Computed values

formula & case & theory & remark & result \\
\hline
amorphous InGaZnO4 with 6.9 OH per nm² & Cl atom (in Cl4Si2; bonded to Si; one of 4 alike) of the adsorbed product of the step O-H* + O-Si(SiCl3)Cl2* → (O)2Si(SiCl3)Cl* + HCl (earlier: Si2Cl6 binds at O-H and loses Cl as HCl; SiCl3 = trichlorosilyl), coverage 0.86 per nm² & r2SCAN ΔSCF on r2SCAN+rVV10 geometries & its lab check passed, but had no case like this; one small patch, and a learned potential made the glass; the surface is metastable, as it has a lower form; the product may have lower forms & Cl 2p3/2 core-electron binding energy (CEBE) from the adsorbate-free substrate's vacuum level on a scale anchored to one measured line 205.22 eV \\
Ru(0001), with a quarter layer of O in hcp hollows (2×2) & Cl atom (in ClMoO2; bonded to Mo, and to Ru of the surface) of the adsorbed product of the step MoO2Cl2 → MoO2Cl* + Cl*, coverage 0.99 per nm² & RPBE ΔSCF on r2SCAN+rVV10 geometries & its lab check passed, but had no case like this; the product may have lower forms & Cl 2p3/2 core-level binding energy relative to EF (calibrated against one experimental peak) 198.86 eV \\
clean Ir(111) surface & Cl atom (bonded to Mo, and to Ir of the surface; Cl-Mo 2.57 Å, Cl-surface Ir 2.39 Å; one of 2 alike) of intact adsorbed MoCl5, surface concentration Γ = 0.98 nm⁻² & RPBE ΔSCF on r2SCAN+rVV10 geometries & its lab check passed, but had no case like this; may be in another magnetic state & Cl 2p3/2 core-level binding energy relative to EF (calibrated against one experimental peak) 197.97 eV \\
amorphous Al2O3 with 7.2 OH per nm² & Cl atom (bonded to Mo; accepting 2 H bonds from O; one of 4 alike) of intact adsorbed MoOCl4, coverage 0.90 per nm² & PBEsol ΔSCF on r2SCAN+rVV10 geometries & its lab check passed, but had no case like this; one small patch, and a learned potential made the glass; the surface is metastable, as it has a lower form; less sure, as electrons probably drifted into a level that the hole pulls down & Cl 2p3/2 core-electron binding energy (CEBE) from the adsorbate-free substrate's vacuum level on a scale anchored to one measured line 204.12 eV \\